tetragonal Pb₂HfTiO₆ (P4/mmm, no. 123) was studied in HSE06, where its calculated lowest direct bandgap equals 2.852 eV and its median photon energy of the optical transitions equals 7.188 eV.

Within MN12-SX, rhombohedral Mg₃ZnSe₂Te₂ (R3m, no. 160) is found to have a calculated lowest direct bandgap of 2.241 eV.

rhombohedral Y₃Ga₂Al₂N₇ (R3m, no. 160) was studied in HSE06, where its calculated lowest direct bandgap equals 1.949 eV and its orientationally averaged effective hole mass (harmonic average) equals 0.497 m₀.

In2Al4As5Bi (P3m1) was studied in HSE06, where its calculated lowest direct bandgap equals 0.354 eV.

trigonal Ag₃AlGa₂S₆ (P31c, no. 159) (under uniaxial strain of +2.4% in the [112̄0] direction) was studied in GGA-PBEsol, where its calculated lowest direct bandgap equals 1.155 eV.

Within HSE06, layered hexagonal MgMoN₂ (under +1.5% shear between [112̄0] and [0001]) is found to have a calculated lowest direct bandgap of 2.454 eV, a median photon energy of the optical transitions of 6.259 eV, a strain energy of 1.251 meV per atom and a tangential stress of 2.805 GPa.

In2Ga3P5 (Imm2) was studied in AM05, where its calculated lowest direct bandgap equals 1.056 eV. Measurements on Ga0.6In0.4P (alloy, F-43m) find a band gap of 1.85 eV (approximate; 30-35 nm film made by In ion implantation of GaP(111) and annealing).

triclinic C₆H₁₂N₄O₈Sn (P1̄, no. 2) was studied in TPSSh, where its calculated lowest direct bandgap equals 3.804 eV.

Within HSE06@PBE, trigonal Mg₄S₂SeTe (P3m1, no. 156) ((0001) plane strained biaxially by +2%) is found to have a calculated lowest direct bandgap of 2.385 eV.

Within HSE06, monoclinic Cd₂Zn₄S₂TeSe₃ (Cm, no. 8) (under uniaxial strain of -1% in the [001] direction) is found to have a calculated lowest direct bandgap of 1.811 eV, a strain energy of 0.597 meV per atom and a stress along the uniaxial loading direction (positive for tension) of -0.674 GPa.

monoclinic PbN₃Cl (P2₁/m, no. 11) was studied in evGW0@PBEsol, where its calculated lowest direct bandgap equals 4.270 eV and its median photon energy of the optical transitions equals 6.951 eV.

rhombohedral Y₃ScO₆ (R3, no. 146) (+1.6% [0001] uniaxial strain, lateral dimensions fixed) was studied in LDA, where its calculated lowest direct bandgap equals 4.535 eV.

orthorhombic CdSnO₂ (Imma, no. 74) was studied in evGW0@r²SCAN, where its calculated lowest direct bandgap equals 1.879 eV.

CdHg3Te4 (I-42m) was studied in PBE0, where its calculated lowest direct bandgap equals 0.829 eV.

Within DSH, rhombohedral In₂ZrI₆ (R3̄, no. 148) is found to have a calculated lowest direct bandgap of 2.318 eV.

Within TPSS, hexagonal Cs₄RbKSb₂ (P6̄m2, no. 187) is found to have a calculated lowest direct bandgap of 0.506 eV.